Calculations on Au2Cd (Immm, no. 71) (wavelength: 633, thickness: 10) with PBEsol, from the optical spectrum yield a ħω_p (Drude) of 8.83 eV. With PBE, from the optical spectrum, we obtain for half-Heusler MgPtSn (wavelength: 633, thickness: 10) a ħω_p (Drude) of 7.01 eV. With r2SCAN+rVV10, from the optical spectrum, we obtain for Hg4NbCl6 (P-31m, no. 162) a ħω_p (Drude) of 4.82 eV. Calculations on MgHf2N3 (R3m, no. 160) (wavelength: 633, thickness: 10) with PBEsol, from the optical spectrum yield a ħω_p (Drude) of 4.11 eV. With r2SCAN, from the optical spectrum, we obtain for KSrBiIBr (P4/nmm) a ħω_p (Drude) of 3.94 eV. Calculations on Ti3AlC2 (P63/mmc) with r2SCAN, from the optical spectrum yield a ħω_p (Drude) of 3.32 eV. With r2SCAN, from the optical spectrum, we obtain for NiCu4Zn (Cmmm, no. 65) a ħω_p (Drude) of 7.07 eV. With PBEsol, from the optical spectrum, we obtain for SrIr2Ge2 (I4/mmm, no. 139) (wavelength: 532, thickness: 10) a ħω_p (Drude) of 3.98 eV.